We ran HSE06 hybrid DFT on Pt2Pd6AsP (Cm) and found that its electronic density of states near the Fermi level (within about 0.4 eV) is 0.313 states/eV per atom.
We ran MACE-MPA-0 (machine-learned potential) on Mo1 Zr5 (P4/mmm, no. 123) and found that its arithmetic mean of the Voigt and Reuss shear moduli is 24.67 GPa, its E<sub>Hill</sub> is 68.35 GPa, its elastic constant C<sub>11</sub> is 139.0 GPa, its elastic constant C<sub>12</sub> is 74.48 GPa, its elastic constant C<sub>13</sub> is 84.80 GPa and its elastic constant C<sub>33</sub> is 128.8 GPa.
When Au1 Pt1 W1 (001) (P4/nmm, no. 129) (film 12.3 angstroms in thickness) is calculated with vdW-DF3-opt2, the electronic density of states near the Fermi level (within about 0.2 eV) is 0.359 states/eV per atom.
We ran r2SCAN meta-GGA on Rh1 Sb1 V1 (110) (F-43m, no. 216) (film 4.2 angstroms in thickness) and found that its magnetic moment is 0.5 μB per atom.
We ran r2SCAN-L on Nb1 Pt3 Rh1 (001) (Cmcm, no. 63) (film 7.7 angstroms in thickness) (remark: doubtful: it includes the strain energy of another functional's geometry) and found that its surface energy per unit area is 2.2 J/m2.
We ran rMS-RPBEl on Sn substituting for In in Sr3MgIn (C2/c) (1 in 6) and found that its electronic density of states near the Fermi level (within about 0.4 eV) is 0.706 states/eV per atom.
We ran rev-vdW-DF2 on Cl1 Lu1 O1 (C2/m, no. 12) and found that its a-axis length is 6.416 Å, its cell length b is 3.704 Å, its cell length c is 9.476 Å, its ρ is 6.855 g/cc, its average distance from each atom to its closest neighbor is 2.390 Å and its average nearest-neighbor distance around Lu (CN = 4) is 2.222 Å.
We ran optB88-vdW on a Cd atom occupying a Se lattice site (CdSe) (site 1 of 2) in epsilon-InSe (1/16 substitution) (remark: doubtful: it includes the strain energy of another functional's geometry) and found that its substitution energy is 2.1 eV.